Computed values

- rhombohedral ordered SmMg1.5Hg0.5 (R-3m, no. 166): r2SCAN formation energy -0.27 eV per atom